DFT results

adsorbate-free W(110), band of the bend of CH bonded to two C and Ru (mixed with the C-C stretch of CH bonded to two C and Ru; the highest in wavenumber of 6 such; 2 modes per cell) at the reacting site after the step RuCp2 → Ru(C5H5)* + C5H5*, 1.1 nm² per periodic cell by rev-vdW-DF2 (remark: not checked against measurements; the product may have lower forms) -> infrared intensity I⊥ (per cell, field perpendicular to the surface plane) 0.0 km/mol
magnesium substituting for hafnium near the interface of amorphous HfO2 on amorphous InGaZn4O7, within a-HfO2, 0.7 Å beyond interface 1, first shell of 5 O by HISS (remark: one site in one model; shallow levels aren't counted) -> preferred charge state for a Fermi level at the valence band top of amorphous InGaZn4O7 2 e, defect charge state with the Fermi level at the conduction band edge of amorphous InGaZn4O7 -2 e
amorphous InGaZnO4 of low density (5.53 g/cm³), In atom (bonded to 4 O; to 6 O without the defect; 2.31 Å from the defect) at an O vacancy with one H 3.2 Å away (charge -1; as H on metal; the missing O was bonded to 3 In and 1 Ga; the metals nearest to the vacant site are Zn at 1.4 Å, In at 1.8 Å, In at 2.3 Å, Ga at 3.0 Å and Ga at 3.5 Å) by DFT (r2SCAN) (remark: not checked against measurements; a learned potential made the glass; metals trap two of the electrons, and in HSE06 such forms are almost never as stable as charge +1; includes a lasting rearrangement of the glass; without the cell's charged background, about 0.2 eV higher per unit of positive charge; with the core hole its sign may differ) -> In 1s binding energy shift in the initial-state approximation, relative to the In mean in the pristine film 0.50 eV, initial-state ΔBE(In 1s) vs. the same atom without the defect 0.53 eV
Ag (Fm-3m), Cd migration by the vacancy mechanism, on Ag's site, paired with a vacancy of Ag by DFT (r2SCAN) -> net Bader charge of the Cd atom in the transition state 0.33 e, Cd magnetic moment at the saddle point 0 μB, relaxation volume at the saddle point 0.0 Å3, d_min(Cd-Ag) at the TS 2.85 Å
short-circuited W(110)/ZrO2(001)/W(110) capacitor with a polar Pca2_1 film, 8 cation planes thick, bcc W strained to fit the film, abrupt single-domain model, polarization counted from cubic fluorite, with 1/2 H added for each outermost cation at its top interface, polarized away from the top interface by PBEsol on r2SCAN+rVV10 geometries (remark: not checked against measurements) -> shift in the top-electrode electron injection barrier, referenced to the stoichiometric interface -0.02 eV
polar orthorhombic (Pca21) HfO2 with La on 6.25% of the cation sites and compensating vacancies on 1.56% of the O sites, (001) film at -2% biaxial strain, one quasi-random Hf30La2O63 cell, uniform polarization reversal with the polar and spacer layers swapping roles by DFT (PBEsol) (remark: not checked against measurements) -> transition-state energy for polarization switching, relative to the initial polar state 71.4 meV per formula unit, energy difference between the reversed and initial states at fixed dopant positions 38.7 meV per formula unit, half the switched polarization along c 54.8 μC/cm²
amorphous Ga-Zn oxide (Ga:Zn = 5:1), Ga atom (neighbours O at 1.80, 1.83, 1.85 and 1.86 Å; nearest metal Ga at 3.12 Å; 4.22 Å from the defect) at an O vacancy holding one H (charge 0; as H on metal; the missing O was bonded to 3 Ga and 1 Zn; nearest metals Ga at 1.6 Å, Ga at 1.9 Å, Ga at 2.0 Å, Zn at 2.6 Å and Ga at 3.5 Å) by LAK on r2SCAN geometries (remark: not checked against measurements; a learned potential made the glass; the isotropic part lacks core polarization; this form is never the stable one in HSE06) -> isotropic component of the ⁶⁹Ga hyperfine coupling tensor 99.0 MHz, ⁶⁹Ga hyperfine tensor eigenvalue closest to zero 96.0 MHz, gallium-69 principal hyperfine parameter A of intermediate magnitude 96.0 MHz, largest-magnitude ⁶⁹Ga A-tensor principal component 105 MHz
ZB InP, (C_P–P_In) defect complex, charge +1, C3v symmetry, local vibrational mode: the 3rd highest of 8 found about its light atoms by DFT (r2SCAN) (remark: further local modes may be missing; may lie within the host's longitudinal optical band) -> fractional contribution of the defect's phosphorus atom to the kinetic energy of the mode 0.29, mode kinetic energy fraction on the largest contributor of the 3 P neighbors 2.33 Å from the defect's P 0.11, weight in the mode's kinetic energy distribution (KED) of a single P at 2.33 Å from the defect P, 2nd highest of 3 such atoms 0.10, proportion of the mode's vibrational kinetic energy localized on one P neighbor 2.33 Å from the P of the defect (3rd highest of 3 such neighbors) 0.10, fractional contribution of the defect's carbon atom to the kinetic energy of the mode 0.07, vibration angle of the defect's P atom from a ⟨111⟩ direction 2 °
CoCp2 adsorbed on bare Pd(111), associative (non-dissociative) adsorption at 0.95 nm⁻² by rev-vdW-DF2 (remark: partly dissociated, with a bond stretched by over 18%) -> shortest Co(adsorbate)-Pd(surface) bond length 2.39 Å
adsorbed 4-atom Al cluster on hydroxylated monoclinic-phase HfO2(-111) carrying 2.3 terminal and 2.3 bridging OH per nm², unreacted on the surface by HSE06+D3(BJ)//r2SCAN+rVV10 (remark: the same calculation in r2SCAN+rVV10 missed its lab check; the flat form isn't level) -> E(heaped or upright) − E(flat-lying) -0.08 eV
Al7BN8 (Cm), Fe_B, ordered phase of the alloy by hybrid DFT (HSE06) (remark: this method missed its lab check) -> highest stable charge state 1 e
4H-CSi, (Mg_Si–Ti_Si) defect complex, 4H polytype, charge -1, spin 1/2, on the quasi-cubic site of Si and the quasi-cubic site of Si, about C1 symmetry, nucleus: Ti with 4 C at 1.92 to 2.03 Å, part of the defect, 4.97 Å from the atom with the most spin by r2SCAN on HSE06 geometries (remark: not checked against measurements) -> ⁴⁷Ti quadrupolar coupling constant -18.4 MHz